Simulation summary

According to r2SCAN, AlB2-type VB2 in P6/mmm (-3% biaxial strain in the (0001) plane, other dimensions held) has an electronic DOS in a window of about ±0.2 eV centered on the Fermi energy of 0.367 states/eV per atom, an average Fermi velocity of 5.338 10⁵ m/s, a strain energy of 39.60 meV/atom and an avg. in-plane stress (+ = tension) of -28.77 GPa.
At the PBEsol level, C15 CaPt2 in Fd-3m shows an electronic DOS in a window of about ±0.2 eV centered on the Fermi energy of 0.706 states/eV per atom.
According to PBE, Ti2MoPtSi4 in Pm (at 16 GPa) has an electronic DOS in a window of about ±0.2 eV centered on the Fermi energy of 0.604 states/eV per atom.
According to rev-vdW-DF2, ReMoO6 in P4/mmm has an electronic DOS in a window of about ±0.2 eV centered on the Fermi energy of 0.156 states/eV per atom.
At the r2SCAN level, HfZrN2 in P4/mmm shows an electronic DOS in a window of about ±0.2 eV centered on the Fermi energy of 0.301 states/eV per atom.
According to r2SCAN, TiVZn6 in P4/mmm has an electronic DOS in a window of about ±0.2 eV centered on the Fermi energy of 0.605 states/eV per atom.
At the AM05 level, V2C in P-3m1 shows an electronic DOS in a window of about ±0.2 eV centered on the Fermi energy of 0.505 states/eV per atom and an average Fermi velocity of 2.141 10⁵ m/s.
According to LDA, YHfFe4 in F-43m (spins ferromagnetic) has an electronic DOS in a window of about ±0.2 eV centered on the Fermi energy of 0.989 states/eV per atom, a spin polarization ratio near the Fermi energy of 9.69 % and a max. atomic spin moment ms of 1.534 μB.
According to SCAN, HfNbCN in R3m has an electronic DOS in a window of about ±0.2 eV centered on the Fermi energy of 0.325 states/eV per atom and an average Fermi velocity of 6.781 10⁵ m/s.
According to rSCAN, Ag5CuSn2 in Pmm2 has an electronic DOS in a window of about ±0.2 eV centered on the Fermi energy of 0.276 states/eV per atom.
At the PBEsol level, Sr2TiNbO6 in P4/mmm (on the lattice of Sr2ZrNbO6) shows an electronic DOS in a window of about ±0.2 eV centered on the Fermi energy of 0.225 states/eV per atom.
According to LDA, 1T'-TaTe2 (-1.5% uniaxial strain along [100]) has an electronic DOS in a window of about ±0.2 eV centered on the Fermi energy of 0.364 states/eV per atom.